ZrSSe, sheet, two layers, parallel, S over Se by DFT-LDA (remark: doubtful) => E_vac − E_CBM 5.64 eV
tin(IV) sulfide (SnS2), two-dimensional crystal, 180°-twisted bilayer, S-on-S stacking by PBEsol+D3(BJ) => E_vac − E_CBM 5.65 eV
AlGaAsSb [Pm, No. 6], SL with (m, n) = (3, 3) by DFT-LDA => mean interatomic distance between aluminum and its 4 nearest neighbouring atoms 2.550 Å, mean interatomic distance between gallium and its 4 nearest neighbouring atoms 2.538 Å
YHfC4 [Pmmm] by DFT (PBEsol) => lattice constant a 2.733 Å, cell length b 3.615 Å, cell length c 6.120 Å, density 8.664 g/cm³, average nearest-neighbor distance ⟨d_NN⟩ 1.887 Å, mean interatomic distance between hafnium and its 12 nearest neighbouring atoms 2.388 Å